DFT results

crystal; symmetry; case; functional; remark; ⁶⁷Zn electric quadrupole coupling e²qQ/h [MHz]
wurtzite ZnO; P6₃mc; S_O-S_O pair, charge +1, spin 1/2, about Cs symmetry, nucleus: Zn with 2 O at 1.89 Å and 2 S at 2.27 Å, 2.27 Å from the atom with the most spin; DD-PBE0 on HSE06 geometries; "this charge is never the stable one; the sign means little, as η is near 1"; -34.4